Simulation summary

* the gas-phase addition MoOF4 + H2 → MoH(OH)F4: PBE0-D3(BJ)//ωB97X-D3(BJ) (remark: not checked against measurements) 298 K activation enthalpy for the singlet channel measured from the separated-reactant asymptote 213.6 kJ mol⁻¹
* gas-phase reaction Ru(tmm)(CO)2 + Si(OH)(CH3)(OSiH3)2 → RuH(OSi(CH3)(OSiH3)2)(tmm)(CO)2, second reactant: a molecular model of a silanol beside a methyl; surface modeled: a low-k organosilicate; tmm: trimethylenemethane: PW6B95-D3(BJ)//ωB97X-D3(BJ) (remark: not checked against measurements; the saddle lies below the product) 298 K activation enthalpy for the singlet channel measured from the separated-reactant asymptote 72.4 kJ mol⁻¹
* gas-phase reaction Ge(NEtMe)4 → GeH(NEtMe)3 + MeN=CHMe: ωB97M(2)//PBE0-D3(BJ) (remark: not checked against measurements) one-step activation enthalpy at 298 K 292.8 kJ mol⁻¹
* the gas-phase reaction Mg(OEt)2 → Mg(OH)(OEt) + C2H4: r2SCAN-D4//PBE0-D3(BJ) (remark: not checked against measurements) one-step activation enthalpy at 298 K 245.9 kJ mol⁻¹